{"formula": "a shorted capacitor of polar (Pca21) Hf0.5Zr0.5O2 (001) between RuAl(110) electrodes", "case": "8 cation planes thick, ordered alloy, CsCl-type RuAl strained to fit the film, abrupt single-domain model, polarization counted from cubic fluorite, with 1/2 O removed and 1/2 F added for each outermost cation at its top interface, polarized toward the top interface, at the interface that the polarization points away from", "xc": "r²SCAN+rVV10", "remark": "not checked against measurements", "area-normalised count of contacts from film zirconium to electrode ruthenium [per nm²]": 6.3, "shortest Zr(film)–Ru(electrode) distance [Å]": 2.73, "mean separation of film Zr and electrode Ru atoms in contact across the interface [Å]": 3.29, "area-normalised count of contacts from film hafnium to electrode ruthenium [per nm²]": 6.3, "shortest Hf(film)–Ru(electrode) distance [Å]": 2.77, "mean separation of film Hf and electrode Ru atoms in contact across the interface [Å]": 3.34}
{"formula": "a shorted capacitor of polar (Pca21) Hf0.5Zr0.5O2 (001) between O-ended RuO2(100) electrodes", "case": "8 cation planes thick, ordered alloy, rutile RuO2 strained to fit the film, abrupt single-domain model, polarization counted from cubic fluorite, with 1 O removed for each outermost cation at its top interface, polarized away from the top interface, at the interface that the polarization points toward", "xc": "r²SCAN+rVV10", "remark": "not checked against measurements; an electrode reconstructed; the film reconstructed here", "area-normalised count of contacts from film zirconium to electrode ruthenium [per nm²]": 7.6, "shortest Zr(film)–Ru(electrode) distance [Å]": 2.91, "mean separation of film Zr and electrode Ru atoms in contact across the interface [Å]": 3.20}